First-principles data

1. Au2ZnCd (No. 10): WC (remark: doubtful: it includes the strain energy of another functional's geometry) energy of mixing from AuCd and AuZn in the R-3m structure 26.93 meV/atom